Calculated properties

hybrid DFT (HSE06) gives the Si–vacancy complex (Si_Ga–V_Ga) in wurtzite GaN (space group No. 186) (charge 0, spin 1, about C1 symmetry, nucleus: Ga with 4 N at 1.93 to 1.95 Å, 3.89 Å from the atom with the most spin, mean of 2 alike) (remark: the ground state is unsure; the isotropic part lacks core polarization) an A_iso(⁶⁹Ga) of -50.6 MHz and a ⁶⁹Ga anisotropic hyperfine parameter b (A∥ = a + 2b) of 0.44 MHz.
r2SCAN on HSE06 geometries predicts that W incorporated on the Ga sublattice in beta-Ga2O3 (space group No. 12) (charge +2, spin 1/2, on the Ga site with 6 O at a mean 2.00 Å, about Cs symmetry, nucleus: Ga with 4 O at 1.81 to 1.93 Å, 3.4 Å from the atom with the most spin) (remark: the isotropic part lacks core polarization; in a test radical the isotropic part was over 25% off the all-electron value) has an A_iso(⁶⁹Ga) of 7.21 MHz and a ⁶⁹Ga anisotropic hyperfine parameter b (A∥ = a + 2b) of 0.42 MHz.
DD-PBE0 on HSE06 geometries gives the Li–H complex (Li_Zn–H_i) in monoclinic InGaZnO4 (space group No. 10) (Ga and Zn ordered in rows, charge +1, spin 1/2, about C1 symmetry, nucleus: Ga with 5 O at 1.85 to 2.10 Å, 1.98 Å from the atom with the most spin) (remark: the isotropic part lacks core polarization) an A_iso(⁶⁹Ga) of -60.7 MHz and a ⁶⁹Ga anisotropic hyperfine parameter b (A∥ = a + 2b) of -0.99 MHz.
hybrid DFT (HSE06) gives a Ga vacancy in ZB GaAs (charge -1, spin 1, about C3v symmetry, nucleus: Ga with 4 As at 2.46 to 2.48 Å, 2.46 Å from the atom with the most spin, mean of 6 alike) (remark: probably depends on the cell's size; the isotropic part lacks core polarization) an A_iso(⁶⁹Ga) of -9.85 MHz and a ⁶⁹Ga anisotropic hyperfine parameter b (A∥ = a + 2b) of 4.01 MHz.